## TlNdS2 in R-3m, carriers: electrons
HSE06 with spin-orbit coupling where it matters, at 300 K results
remark: without spin-orbit coupling
density-of-states mass of the electrons in HSE06: 2.68 mₑ

## chromatite (calcium chromate(VI))
HSE06 with spin-orbit coupling where it matters, at 300 K results
density-of-states mass of the electrons in HSE06: 1.32 mₑ

## CaCdO2 in R-3m
HSE06 with spin-orbit coupling where it matters, at 300 K results
density-of-states mass of the electrons in HSE06: 0.31 mₑ

## alpha-silver aluminum oxide
HSE06 with spin-orbit coupling where it matters, at 300 K results
density-of-states mass of the electrons in HSE06: 0.65 mₑ

## Lu3SbO7 in Cmcm
HSE06 with spin-orbit coupling where it matters, at 300 K results
density-of-states mass of the electrons in HSE06: 0.43 mₑ

## Bi6TeO12 in R-3
HSE06 with spin-orbit coupling where it matters, at 300 K results
density-of-states mass of the electrons in HSE06: 3.89 mₑ

## silver niobium oxide in Cmcm
HSE06 with spin-orbit coupling where it matters, at 300 K results
density-of-states mass of the electrons in HSE06: 0.88 mₑ

## Ga3O3(PO4) in R3m
HSE06 with spin-orbit coupling where it matters, at 300 K results
density-of-states mass of the electrons in HSE06: 0.36 mₑ